Computed values

Fe5K7S10 (C2/c) | r2SCAN+rVV10 | mean Bader charge (K): 0.82 e | mean Bader charge (Fe): 1.09 e | mean Bader charge (S): -1.12 e
CoAgF4 (Cmmm) | r2SCAN+U | mean Bader charge (Ag): 0.89 e | mean Bader charge (Co): 1.94 e | mean Bader charge (F): -0.71 e
TmNa3I6 (C2) | r2SCAN+rVV10 | mean Bader charge (Na): 0.86 e | mean Bader charge (Tm): 1.93 e | mean Bader charge (I): -0.75 e
Al9Co3Si (P63/mmc) | r²SCAN | mean Bader charge (Co): -3.32 e | mean Bader charge (Al): 1.20 e | mean Bader charge (Si): -0.87 e
PdDyGe (Pmmn) | r²SCAN | mean Bader charge (Dy): 1.63 e | mean Bader charge (Pd): -0.99 e | mean Bader charge (Ge): -0.63 e
PtNi2Ge4 (R-3m) | r²SCAN | mean Bader charge (Ni): -0.24 e | mean Bader charge (Pt): -0.76 e | mean Bader charge (Ge): 0.31 e
Au6GaAl3 (P21/m) | r²SCAN | mean Bader charge (Au): -1.08 e | mean Bader charge (Ga): 0.68 e | mean Bader charge (Al): 1.93 e
SnFeSc2Si (C2/m) | r²SCAN | mean Bader charge (Sc): 1.50 e | mean Bader charge (Fe): -0.49 e | mean Bader charge (Sn): -1.50 e | mean Bader charge (Si): -1.01 e
GaCo2 (Pnma) | r²SCAN | mean Bader charge (Co): -0.08 e | mean Bader charge (Ga): 0.16 e
ZrHfY2As4 (P2/m) | r²SCAN | mean Bader charge (Y): 1.75 e | mean Bader charge (Hf): 1.80 e | mean Bader charge (Zr): 1.73 e | mean Bader charge (As): -1.76 e
Ba3Pt (Cmcm) | r2SCAN+rVV10 | mean Bader charge (Ba): 0.68 e | mean Bader charge (Pt): -2.04 e
Na3Pb2TaSe6 (C2/m) | r2SCAN+rVV10 | mean Bader charge (Na): 0.86 e | mean Bader charge (Pb): 0.95 e | mean Bader charge (Ta): 2.00 e | mean Bader charge (Se): -1.08 e
Hf4Fe2In3Sn2 (P2/m) | r²SCAN | mean Bader charge (Hf): 1.28 e | mean Bader charge (Fe): -1.18 e | mean Bader charge (In): -0.47 e | mean Bader charge (Sn): -0.68 e
C17H11BCl2F2N2O2 (P-1) | r2SCAN+rVV10 | mean Bader charge (F): -0.86 e
V5Li3O10 (P-1) | r2SCAN+U | mean Bader charge (Li): 0.91 e | mean Bader charge (V): 2.02 e | mean Bader charge (O): -1.28 e
Sn2PdMgBa (I-4m2) | r²SCAN | mean Bader charge (Ba): 1.25 e | mean Bader charge (Mg): 1.49 e | mean Bader charge (Pd): -0.84 e | mean Bader charge (Sn): -0.95 e